First-principles data

r2SCAN+rVV10 run on BiNiTi in Pmma, orthorhombic finished: nearest-neighbour spacing d(Ni–Ni) = 2.37 angstrom, dNN(Ti–Ni) = 2.53 angstrom, dNN(Ni–Bi) = 2.65 angstrom
r2SCAN+U run on VTa2O6 in P-31m, trigonal finished: dNN(Ta–O) = 1.99 angstrom, dNN(V–O) = 2.20 angstrom
r²SCAN run on Al2ZnCo3 in P4/mmm, tetragonal finished: dNN(Co–Al) = 2.43 angstrom, dNN(Co–Zn) = 2.47 angstrom
r²SCAN run on IrRu3 in Pmm2, orthorhombic finished: nearest-neighbour spacing d(Ru–Ru) = 2.65 angstrom, dNN(Ru–Ir) = 2.66 angstrom